Simulation summary

1. InAl<sub>5</sub>AsSb<sub>5</sub> (P3m1, No. 156), +1.5% equibiaxial strain in (11-20): PET-MAD-S 1.6 (machine-learned potential) strain energy per atom 4.096 meV per atom, direction-averaged in-plane stress σ<sub>ip</sub> (positive for tension) 1.483 GPa